First-principles data

formula & case & functional & remark & result \\
\hline
amorphous Ga-Zn mixed oxide with a molar Ga-to-Zn ratio of 1:1 & metal atom (of those within 4 Å) whose 1s level changes most at an O vacancy (charge +2) & LAK ΔSCF on r2SCAN geometries & not checked against measurements; a learned potential made the glass; most sites include a lasting rearrangement of the glass & 1-sigma scatter of the Zn 2p core-electron binding energy shift (ΔCEBE) across 27 sites where the atom concerned is zinc 0.46 eV \\
amorphous In-Ga-Zn oxide (In:Ga:Zn = 5:1:3) & nearest metal to an H on metal at an O vacancy holding one H (charge +1) & HSE06 ΔSCF on r2SCAN geometries & not checked against measurements; a learned potential made the glass; some sites include a lasting rearrangement of the glass & 1-sigma scatter of the Zn 2p core-electron binding energy shift (ΔCEBE) across 6 sites where the atom concerned is zinc 0.21 eV \\
amorphous InGaZnO_x (In/Ga/Zn molar ratio 2/1/2) & metal with a share of the trapped electrons at an O vacancy holding one H (charge -1; with two electrons trapped on metals) & HSE06 ΔSCF on r2SCAN geometries & not checked against measurements; a learned potential made the glass; most sites may ionize in a larger cell; some sites include a lasting rearrangement of the glass; most sites are probably less stable than at charge +1 & 1-sigma scatter of the Zn 2p core-electron binding energy shift (ΔCEBE) across 5 sites where the atom concerned is zinc 0.41 eV \\